Calculated properties

PBEsol run on monoclinic Ni2Mn3O8 (nickel manganese oxide) [C2/m] finished: formation energy from the elements = -1.43 eV atom⁻¹